Calculated properties

## NaLi3Be2S4 (Cm, #8), pressurized to 4 GPa
r²SCAN results
remark: without LO-TO splitting
highest zone-center phonon frequency: 633 cm-1

## TiS2 (P42/mnm, #136), pressurized to 6 GPa
PET-MAD-S 1.6 (machine-learned potential) results
remark: without LO-TO splitting
highest zone-center phonon frequency: 438 cm-1

## In3B2P4Sb (R3m, #160)
PET-OMat-S (machine-learned potential) results
remark: without LO-TO splitting
highest zone-center phonon frequency: 728 cm-1

## MgHfZnGa (Pmmm, #47), biaxially strained by +2.25% in the (010) plane, cell otherwise fixed
r²SCAN results
remark: without LO-TO splitting
highest zone-center phonon frequency: 280 cm-1

## Y2S2Se (Immm, #71)
GGA-PBEsol results
remark: without LO-TO splitting
highest zone-center phonon frequency: 305 cm-1

## Rb2ZrCl2I4 (C2/m)
r²SCAN results
remark: without LO-TO splitting
highest zone-center phonon frequency: 307 cm-1

## VRuCoSi3 (R3m), -2% biaxial strain in the (0001) plane
GGA-PBEsol results
remark: without LO-TO splitting
highest zone-center phonon frequency: 383 cm-1

## Ta3ZrW2 (P4/mmm, #123), under uniaxial strain of +1% in the [001] direction
EAM (force field) results
remark: without LO-TO splitting
highest zone-center phonon frequency: 187 cm-1

## PdMnO2 (R-3m), on the lattice of PdCoO2
PET-OMat-S (machine-learned potential) results
remark: without LO-TO splitting
highest zone-center phonon frequency: 667 cm-1

## MnAl (Pm-3m, #221), ε_biax = +0.8% in the (110) plane
DFT-LDA results
remark: without LO-TO splitting
highest zone-center phonon frequency: 356 cm-1

## Ca2Sb2O7 (C2/m, #12)
HSE results
remark: without LO-TO splitting
highest zone-center phonon frequency: 864 cm-1

## LiZrRhPb (F-43m)
DFT-LDA results
remark: without LO-TO splitting
highest zone-center phonon frequency: 374 cm-1